First-principles data

We ran r²SCAN+SOC on a substitutional Cu impurity at the Ru site (CuRu) in monoclinic Ru$_{2}$GaB (C2/c) (1/12 substitution) (remark: doubtful: it includes the strain energy of another functional's geometry) and found that its substitution energy is 1.25 eV.

We ran LDA on a substitutional Ca impurity at the Co site (CaCo) in PdCoO$_{2}$ delafossite (1/7 substitution) (remark: doubtful: it includes the strain energy of another functional's geometry) and found that its substitution energy is -2.01 eV.

When a substitutional Sn impurity at the Ga site (SnGa) (next to 8 Ga and 4 Hf) in monoclinic Mg$_{2}$HfGa$_{5}$ (C2/m) (1/20 substitution) is calculated with HSE06 (remark: doubtful: it includes the strain energy of another functional's geometry), the substitution energy is 0.72 eV.

We ran PBEsol on a substitutional Cl impurity at the O site (ClO) in tetragonal Sr$_{2}$Ti$_{2}$AsSbOF$_{2}$ (I4mm) (1/4 substitution) and found that its substitution energy is 4.16 eV.

We ran HSE06 on a substitutional Bi impurity at the Sb site (BiSb) in famatinite Cu$_{3}$SbS$_{4}$ (1/4 substitution) and found that its substitution energy is 0.76 eV.

When a substitutional P impurity at the Se site (PSe) (site 1 of 6) in monoclinic TaWSSe$_{3}$ (Cm) (1/12 substitution) is calculated with r²SCAN+D3(BJ), the substitution energy is 1.54 eV.

We ran GAM on a substitutional Pb impurity at the Mg site (PbMg) in tetragonal Mg$_{2}$YPd$_{5}$ (I4/mmm) (1/8 substitution) (remark: doubtful: it includes the strain energy of another functional's geometry) and found that its substitution energy is 1.03 eV.

When a substitutional In impurity at the Mg site (InMg) in tetragonal Mg$_{4}$YPt$_{2}$ (P4$_{2}$/mnm) (1/32 substitution) is calculated with HSE06, the substitution energy is -0.20 eV.